IrF2(ads) on Ir(100) | RPBE//rev-vdW-DF2 (remark: the same calculation in rev-vdW-DF2 missed its lab check; some starts fell apart, so it may be short-lived) | E_form (ref. Ir(s), HF(g), H2(g)) 0.67 eV
an O vacancy in amorphous In-Ga-Mg oxide (In:Ga:Mg = 1:1:1), mean over 4 sites with 3 In + 1 Mg around the O site, Fermi level at the conduction band minimum, against ½O2 | HSE06 (remark: a learned potential made the glass; not checked against measurements; at some sites another trap is over 1 eV lower) | formation energy in charge state 0 3.62 eV
single C atom on CoSi(100) (Co/Si termination) with 3.4 preadsorbed CO per nm², surface cell area 1.17 nm² | RPBE//rev-vdW-DF2 (remark: the same calculation in rev-vdW-DF2 missed its lab check on clean surfaces; the surface itself rearranges) | formation energy (reference species: CH4(g), H2(g)) 3.07 eV | adsorption energy difference from the bare surface (positive if weaker) -0.02 eV
interstitial O near the interface of Al2O3 on Ga-terminated GaAs(001), 1.4 Å into the amorphous Al2O3 from interface 2, the lower cation-terminated (001) face of GaAs against Al2O3, bonded to 1 Al + 1 O at charge 0, bonded to 1 Al + 1 Ga at charge -2, Fermi level at the VBM of GaAs, against O2 molecules | HISS (remark: one site in one model; not checked against measurements) | defect formation energy in charge state 0 0.66 eV | defect formation energy in charge state -2 0.29 eV